Computed values

compound  symmetry  theory  result
orthorhombic Nb2Ba2O7  Pnma  r2SCAN+rVV10  volume 15 Å³ per atom
tetragonal CuNi15Sb4(115) surface  P4/mmm  RPBE  adsorption energy of O by RPBE 0.31 eV; adsorption energy of CO by RPBE -1.62 eV; adsorption energy of O less that of CO by RPBE 1.92 eV
rhombohedral Ru4SeS7  R-3  hybrid DFT (HSE06)  calculated band gap 1.6 eV
Cs3NdO3  C2/m  r2SCAN+rVV10  volume 27 Å³ per atom